crystal	system	functional	result
neutral Zr atom interacting with a neutral Ag atom in vacuum	lowest electronic state found	scalar-relativistic r2SCAN	highest occupied orbital energy (0.3 Å apart) -4.41 eV; highest occupied orbital energy (0.35 Å apart) -4.42 eV; highest occupied orbital energy (0.4 Å apart) -3.14 eV; highest occupied orbital energy (0.45 Å apart) -3.37 eV; highest occupied orbital energy (0.5 Å apart) -3.74 eV; highest occupied orbital energy (0.6 Å apart) -3.22 eV
neutral He atom interacting with a neutral Li atom in vacuum	lowest electronic state found	scalar-relativistic r2SCAN	highest occupied orbital energy (0.6 Å apart) -3.28 eV; highest occupied orbital energy (0.7 Å apart) -3.11 eV; highest occupied orbital energy (0.8 Å apart) -2.99 eV; highest occupied orbital energy (0.9 Å apart) -2.90 eV; highest occupied orbital energy (1 Å apart) -2.84 eV; highest occupied orbital energy (1.1 Å apart) -2.80 eV